According to PBE0-D3(BJ)//ωB97X-D3(BJ), the gas-phase dissociation ZnEt(NHtBu) → ZnEt + NHtBu (remark: not checked against measurements) has a bond dissociation energy D_0 of 3.15 eV.
According to DFT-r2SCAN, an oxygen divacancy (V_O–V_O) in rutile germanium dioxide [P4_2/mnm, tetragonal] (charge 0, atom: O with 2 Ge at 1.81 to 1.82 Å, 2.8 Å from the defect) (remark: the vacancy's electrons may be shared out unevenly) has an O Bader charge q (ground state) of -1.28 e and a change in O Bader charge relative to the perfect crystal of 0.01 e.
According to DFT-r2SCAN, an O atom (bonded to 1 In, 1 Ga and 1 Zn; 3.06 Å from the defect) at an O vacancy (charge +2; the missing O was bonded to 2 Ga and 1 Zn; nearest metals Ga at 2.1 Å, Zn at 2.4 Å, Zn at 3.1 Å, Ga at 3.2 Å and Zn at 3.5 Å) in amorphous In-Ga-Zn oxide (In:Ga:Zn = 1:1:2) (remark: such values missed their lab check; a learned potential made the glass) has a ¹⁷O QCC (C_Q) of 4.90 MHz and an electric-field-gradient (EFG) asymmetry η of 0.44.
At the r²SCAN+rVV10 level, a free-standing (0001) film of 3 cation layers cut from wurtzite (P63mc) AlN (2×2 cell, with 3 × (OH⁻ added on the positive face and H⁺ added on the negative face) per 33 Å² cell) (remark: not checked against measurements; sensitive to the arrangement of H; the k-mesh can miss a band edge) shows an ionization energy at the positive polar face of 5.14 eV, an ionisation energy at the polarisation's negative face of 4.30 eV, an electron affinity (positive polarization face) of 1.83 eV, a P− surface electron affinity of 0.99 eV and a calculated band gap E_g (counting any surface states) of 3.30 eV.
According to ωB97M(2) with measured sublimation enthalpies, MoF6(g) + 3/2 N2H4(g) → Mo(s) + 3/2 N2(g) + 6 HF(g) (remark: the same calculation in ωB97M-V missed its lab check) has a 298 K reaction enthalpy of -1.62 eV.
At the PBE0-D3(BJ)//ωB97X-D3(BJ) level, dissociative ionization of gas-phase IrHF2 by electron impact to give IrF2⁺ + H + 2e⁻ (remark: not checked against measurements) shows a thermochemical onset at 0 K of 13.18 eV.
At the LDA on r²SCAN+rVV10 geometries level, Zn on the Al site at the 180° domain boundary on the (21-30) plane in wurtzite AlN (IDB* structure, kink-kink separation 2.5 cells, kink-mediated wall motion using the existing kinks, defect charge state q = -1, areal density 1/(82 Å²) on the wall) (remark: not checked against measurements; uncorrected for its images' field, which can attract the wall) shows a ΔE‡ of the domain-wall step through the defect, easier direction of 0.887 eV, a migration barrier for the domain-wall step through the defect, harder direction of 0.892 eV, an overall activation energy for the domain wall to cross the defect, easier direction of 1.098 eV and an overall DW propagation barrier across the defect site (harder direction) of 1.132 eV.
According to r²SCAN+rVV10//rev-vdW-DF2, the reaction CHCHCHCHCH* → CHCHCHCCH* + H* on Ni/Si-terminated NiSi(010) (axes b < a < c) (remark: the same calculation in rev-vdW-DF2 missed its lab check; the surface itself rearranges) has a forward activation barrier from the adsorbed reactant of 1.26 eV.